Calculated properties

PBE0-D3(BJ)/SMD//B3LYP-D4 run on Ga-As bond breaking by HCl(aq) in GaAs modeled as a GaCl2(H2O)-AsH2 cluster, route starting with metal binding of the new group, in 1 M pre-associated etchant with 3 extra explicit solvent waters (remark: this method missed its lab check; in ωB97M-V/SMD it lies below a neighboring minimum, so is no barrier from that side; includes the metal's uptake of water; the metal may hold too few waters) finished: Gibbs energy of the third transition state relative to the separated reactants (Ga-As breaks, 25 °C) = 6.1 kJ/mol
r2SCAN-D4/SMD//B3LYP-D4 run on Si–N hydrolysis of SiH(NH2)2-NHSiH3 (H-rich nitride/polysilazane cluster model) in pure water, in neat water with 3 additional explicit waters, associative route (remark: this method missed its lab check; in ωB97M-V/SMD it lies below a neighboring minimum, so is no barrier from that side) finished: Gibbs energy of the third transition state relative to the separated reactants (H transfer, 25 °C) = 3.3 kJ/mol
r2SCAN-D4/SMD//B3LYP-D4 run on the aqueous cleavage of the B-N bond of B(NH2)(OH)-NHB(NH2)2 (a cluster model of boron nitride) by HF2⁻, 3 further explicit waters, etchant at 1 mol/L, associative path (remark: this method missed its lab check; in ωB97M-V/SMD it lies below a neighboring minimum, so is no barrier from that side) finished: Gibbs energy of the third transition state relative to the separated reactants (H transfer, 25 °C) = 23.0 kJ/mol
LC-ωPBE-D3(BJ)/SMD//B3LYP-D4 run on cleavage of the Si–N bond of SiF2-NH in cyclic SiF2NH(SiH2NH)2, a cluster model for silicon nitride, by aqueous OH⁻, 3 added explicit waters, c(etchant) = 1 mol/L, along the associative path (remark: this method missed its lab check; in ωB97M-V/SMD it lies below a neighboring minimum, so is no barrier from that side) finished: Gibbs energy of the third transition state relative to the separated reactants (Si-N breaks and H transfer, 25 °C) = 7.6 kJ/mol
LC-ωPBE-D3(BJ)/SMD//B3LYP-D4 run on the aqueous cleavage of the Si-O bond of Si(OSiH3)2F-OSiH3 (a cluster model of SiO2) by water (helped by H2PO4⁻), 3 further explicit waters, etchant at 1 mol/L, associative path (remark: this method missed its lab check; in ωB97M-V/SMD it lies below a neighboring minimum, so is no barrier from that side) finished: Gibbs energy of the third transition state relative to the separated reactants (H transfer, 25 °C) = 35.9 kJ/mol
DLPNO-CCSD(T)/CBS//B3LYP-D4 plus ωB97M-V/SMD solvation run on H3PO4-aided aqueous reaction of water with the SiO2 model cluster Si(OH)F2-OSiH3 that breaks the Si–O bond, 3 added explicit waters, c(etchant) = 1 mol/L, along the associative path (remark: this method missed its lab check; in ωB97M-V/SMD it lies below a neighboring minimum, so is no barrier from that side) finished: Gibbs energy of the third transition state relative to the separated reactants (H transfer, 25 °C) = 52.7 kJ/mol
LC-ωPBE-D3(BJ)/SMD//B3LYP-D4 run on the aqueous cleavage of the Si-N bond of SiH3-NHSiH3 (a cluster model of hydrogen-rich nitride or polysilazane) by water, 3 further explicit waters, in pure water, associative path (remark: this method missed its lab check; a structure keeps a stray imaginary mode) finished: Gibbs energy of the third transition state relative to the separated reactants (Si-N breaks and Si-O breaks, 25 °C) = 89.3 kJ/mol
DLPNO-CCSD(T)/CBS//B3LYP-D4 plus ωB97M-V/SMD solvation run on the aqueous cleavage of the Si-N bond of SiF3-NHSiH3 (a cluster model of silicon nitride) by acid hydrolysis with H3O⁺, 3 further explicit waters, etchant at 1 mol/L, associative path (remark: this method missed its lab check; no saddle was found, so a constrained structure stands in for it; probably too high, as the hydronium must stay beside the bond) finished: Gibbs energy of the third transition state relative to the separated reactants (Si-N breaks, 25 °C) = 33.8 kJ/mol
DLPNO-CCSD(T)/CBS//B3LYP-D4 plus ωB97M-V/SMD solvation run on rupture of the Si–N linkage upon OH⁻ attack on Si(NH2)3–NHSiH3 (a molecular model of silicon nitride) in aqueous media, 3 added explicit waters, c(etchant) = 1 mol/L, along the associative path (remark: this method missed its lab check; in ωB97M-V/SMD it lies below a neighboring minimum, so is no barrier from that side) finished: Gibbs energy of the third transition state relative to the separated reactants (Si-N breaks, 25 °C) = 65.4 kJ/mol
PBE0-D3(BJ)/SMD//B3LYP-D4 run on the aqueous cleavage of the Si-N bond of Si(OH)F2-NHSiH3 (a cluster model of silicon nitride) by HF, 3 further explicit waters, etchant at 1 mol/L, associative path (remark: this method missed its lab check; no saddle was found, so a constrained structure stands in for it) finished: Gibbs energy of the third transition state relative to the separated reactants (Si-N breaks, 25 °C) = -2.9 kJ/mol
LC-ωPBE-D3(BJ)/SMD//B3LYP-D4 run on the aqueous cleavage of the Ge-O bond of GeF3-OGe(OH)3 (a cluster model of GeO2) by HCl, 3 further explicit waters, etchant at 1 mol/L, its parts already together, associative path (remark: this method missed its lab check; in ωB97M-V/SMD it lies below a neighboring minimum, so is no barrier from that side) finished: Gibbs energy of the third transition state relative to the separated reactants (H transfer, 25 °C) = -35.0 kJ/mol
ωB97M-V/C-PCM//B3LYP-D4 run on Ga-P bond breaking by HBr(aq) in GaP modeled as a GaCl2(H2O)-PH2 cluster, route starting with metal binding of the new group, in 1 M pre-associated etchant with 3 extra explicit solvent waters (remark: this method missed its lab check; in ωB97M-V/SMD it lies below a neighboring minimum, so is no barrier from that side; includes the metal's uptake of water; the metal may hold too few waters) finished: Gibbs energy of the third transition state relative to the separated reactants (Ga-P breaks, 25 °C) = -26.2 kJ/mol
DLPNO-CCSD(T)/CBS//B3LYP-D4 plus ωB97M-V/SMD solvation run on the aqueous cleavage of the B-N bond of B(OH)2-NHB(NH2)2 (a cluster model of boron nitride) by acid hydrolysis with H3O⁺, 3 further explicit waters, etchant at 1 mol/L, associative path (remark: this method missed its lab check; in ωB97M-V/SMD it lies below a neighboring minimum, so is no barrier from that side) finished: Gibbs energy of the third transition state relative to the separated reactants (B-N breaks, 25 °C) = 16.4 kJ/mol
LC-ωPBE-D3(BJ)/SMD//B3LYP-D4 run on GeF3-GeH3 + H2O2 reaction in water (Ge–Ge bond oxidation, Ge cluster model), 3 more waters included explicitly, 1 mol dm⁻³ etchant, oxidation proceeds stepwise (remark: this method missed its lab check; no saddle was found, so a constrained structure stands in for it) finished: Gibbs energy of the third transition state relative to the separated reactants (Ge-O breaks and H transfer, 25 °C) = 68.2 kJ/mol
ωB97M-V/SMD//B3LYP-D4 run on cleavage of the Zr–O bond by H2O2 (O–O bond retained) in water for the ZrF3-OZr(OH)3 cluster model of ZrO2, 3 additional explicit water molecules, 1 M etchant, pathway in which the metal first binds the incoming group (remark: this method missed its lab check; in ωB97M-V/SMD it lies below a neighboring minimum, so is no barrier from that side; includes the metal's uptake of water; the metal may hold too few waters; forms with a further bridge, which can be much lower, were left out) finished: Gibbs energy of the third transition state relative to the separated reactants (Zr-O forms and H transfer, 25 °C) = -100.7 kJ/mol
ωB97M-V/C-PCM//B3LYP-D4 run on aqueous cleavage of the Ge-N bond of Ge(OH)3-NHGeH3 (a cluster model of germanium oxynitride) by F⁻, 3 added explicit waters, c(etchant) = 1 mol/L, along the associative path (remark: this method missed its lab check; in ωB97M-V/SMD it lies below a neighboring minimum, so is no barrier from that side) finished: Gibbs energy of the third transition state relative to the separated reactants (H transfer, 25 °C) = 40.9 kJ/mol
PBE0-D3(BJ)/SMD//B3LYP-D4 run on Ge–O bond breaking by H3PO4(aq) in the oxide of SiGe modeled as a GeF3-OSiH3 cluster, 3 added explicit waters, c(etchant) = 1 mol/L, along the associative path (remark: this method missed its lab check; in ωB97M-V/SMD it lies below a neighboring minimum, so is no barrier from that side) finished: Gibbs energy of the third transition state relative to the separated reactants (H transfer, 25 °C) = -39.9 kJ/mol
ωB97M-V/C-PCM//B3LYP-D4 run on Si-Si bond cleavage in SiH2(OH)-Si(OH)3 (a cluster model of silicon) by HF in aqueous solution, 3 added explicit waters, c(etchant) = 1 mol/L, along the associative path (remark: this method missed its lab check; in ωB97M-V/SMD it lies below a neighboring minimum, so is no barrier from that side) finished: Gibbs energy of the third transition state relative to the separated reactants (3 H transfers, 25 °C) = 69.1 kJ/mol
ωB97M-V/C-PCM//B3LYP-D4 run on the aqueous cleavage of the Ge-O bond of GeH(GeH3)2-OH (a cluster model of germanium) by HF2⁻, 3 further explicit waters, etchant at 1 mol/L, associative path (remark: this method missed its lab check; no saddle was found, so a constrained structure stands in for it) finished: Gibbs energy of the third transition state relative to the separated reactants (Ge-O breaks, 25 °C) = 40.5 kJ/mol
LC-ωPBE-D3(BJ)/SMD//B3LYP-D4 run on aqueous cleavage of the Si-O bond of Si(OSi(OH)3)(OH)2-OSi(OH)3 (a cluster model of SiO2) by water, in neat water with 3 additional explicit waters, associative route (remark: this method missed its lab check; in ωB97M-V/SMD it lies below a neighboring minimum, so is no barrier from that side; a structure keeps a stray imaginary mode) finished: Gibbs energy of the third transition state relative to the separated reactants (Si-O breaks, 25 °C) = 69.4 kJ/mol
DLPNO-CCSD(T)/CBS//B3LYP-D4 plus ωB97M-V/SMD solvation run on the aqueous cleavage of the Si-O bond of SiF3-OSiH3 (a cluster model of SiO2) by water (helped by F⁻), 3 further explicit waters, etchant at 1 mol/L, associative path (remark: this method missed its lab check; in ωB97M-V/SMD it lies below a neighboring minimum, so is no barrier from that side) finished: Gibbs energy of the third transition state relative to the separated reactants (2 H transfers, 25 °C) = 19.6 kJ/mol, Gibbs energy of the fifth transition state relative to the separated reactants (3 H transfers, 25 °C) = 36.2 kJ/mol
PBE0-D3(BJ)/SMD//B3LYP-D4 run on wet-etch step in which aqueous HF2⁻ breaks the Si-O bond of the SiO2 cluster model Si(OH)F2-OSiH3, 3 added explicit waters, c(etchant) = 1 mol/L, along the associative path (remark: this method missed its lab check; in ωB97M-V/SMD it lies below a neighboring minimum, so is no barrier from that side) finished: Gibbs energy of the third transition state relative to the separated reactants (H transfer, 25 °C) = 11.5 kJ/mol
LC-ωPBE-D3(BJ)/SMD//B3LYP-D4 run on rupture of the Si–N linkage upon OH⁻ attack on Si(NHSiH3)F2–NHSiH3 (a molecular model of silicon nitride) in aqueous media, 3 added explicit waters, c(etchant) = 1 mol/L, along the associative path (remark: this method missed its lab check; in ωB97M-V/SMD it lies below a neighboring minimum, so is no barrier from that side) finished: Gibbs energy of the third transition state relative to the separated reactants (Si-N breaks and H transfer, 25 °C) = 3.6 kJ/mol
ωB97M-V/C-PCM//B3LYP-D4 run on the aqueous oxidation of the Ge-Ge bond of GeF3-GeH3 (a cluster model of germanium) by peracetic acid, 3 further explicit waters, etchant at 1 mol/L, multistep oxidation (remark: this method missed its lab check; no saddle was found, so a constrained structure stands in for it) finished: Gibbs energy of the third transition state relative to the separated reactants (Ge-O forms, 25 °C) = 25.4 kJ/mol
r2SCAN-D4/SMD//B3LYP-D4 run on Si–N bond-breaking reaction between NH3 and Si(NH2)2(OH)-NHSiH3 (silicon nitride in the cluster approximation) under aqueous conditions, 3 added explicit waters, c(etchant) = 1 mol/L, along the associative path (remark: this method missed its lab check; in ωB97M-V/SMD it lies below a neighboring minimum, so is no barrier from that side) finished: Gibbs energy of the third transition state relative to the separated reactants (H transfer, 25 °C) = 70.5 kJ/mol
PBE0-D3(BJ)/SMD//B3LYP-D4 run on aqueous cleavage of the Ge-O bond of Ge(OH)3-OSiH3 (a cluster model of SiGe's oxide) by HF2⁻ with NH4⁺, microsolvated by 3 additional H2O, c(preassociated etchant) = 1 mol/L, associative path (remark: this method missed its lab check; the vibrations don't confirm a saddle) finished: Gibbs energy of the third transition state relative to the separated reactants (Ge-O breaks, 25 °C) = 30.1 kJ/mol
ωB97M-V/C-PCM//B3LYP-D4 run on Si–N bond cleavage by F⁻ in the silicon nitride cluster model Si(OH)3-NH2 in aqueous solution, 1 further explicit water, etchant at 1 mol/L, associative path (remark: this method missed its lab check; in ωB97M-V/SMD it lies below a neighboring minimum, so is no barrier from that side; with so few waters the separated reactants lie too high, so the etchant seems too reactive) finished: Gibbs energy of the third transition state relative to the separated reactants (H transfer, 25 °C) = 14.0 kJ/mol
LC-ωPBE-D3(BJ)/SMD//B3LYP-D4 run on aqueous Si–N bond cleavage by F⁻ at a SiH-NH corner site of the Si4(NH)6 cage model of silicon nitride (other corners H-terminated), 3 added explicit waters, c(etchant) = 1 mol/L, along the associative path (remark: this method missed its lab check; in ωB97M-V/SMD it lies below a neighboring minimum, so is no barrier from that side) finished: Gibbs energy of the third transition state relative to the separated reactants (Si-N breaks, 25 °C) = 36.1 kJ/mol
PBE0-D3(BJ)/SMD//B3LYP-D4 run on Si-Ge bond breaking by H3PO4(aq) in SiGe modeled as a Si(GeH3)(OH)2-GeH3 cluster, 3 added explicit waters, c(etchant) = 1 mol/L, along the associative path (remark: this method missed its lab check; in ωB97M-V/SMD it lies below a neighboring minimum, so is no barrier from that side) finished: Gibbs energy of the third transition state relative to the separated reactants (H transfer, 25 °C) = 48.3 kJ/mol
PBE0-D3(BJ)/SMD//B3LYP-D4 run on aqueous cleavage of the Si-N bond of Si(SiH3)(NH2)2-NHSiH3 (a cluster model of silicon-rich nitride) by water, in neat water with 3 additional explicit waters, associative route (remark: this method missed its lab check; in ωB97M-V/SMD it lies below a neighboring minimum, so is no barrier from that side) finished: Gibbs energy of the third transition state relative to the separated reactants (H transfer, 25 °C) = 21.5 kJ/mol
ωB97M-V/SMD//B3LYP-D4 run on aqueous-phase Ge–H bond breaking by F⁻ attack on a GeH(GeH3)(OH)–H cluster representing germanium, 3 added explicit waters, c(etchant) = 1 mol/L, along the associative path (remark: this method missed its lab check; in ωB97M-V/SMD it lies below a neighboring minimum, so is no barrier from that side) finished: Gibbs energy of the third transition state relative to the separated reactants (H transfer, 25 °C) = 137.9 kJ/mol
PBE0-D3(BJ)/SMD//B3LYP-D4 run on aqueous cleavage of the Si-N bond of Si(NH2)2(OH)-NHSiH3 (a cluster model of silicon nitride) by water (helped by NH4⁺), 3 added explicit waters, c(etchant) = 1 mol/L, along the associative path (remark: this method missed its lab check; in ωB97M-V/SMD it lies below a neighboring minimum, so is no barrier from that side) finished: Gibbs energy of the third transition state relative to the separated reactants (H transfer, 25 °C) = -3.8 kJ/mol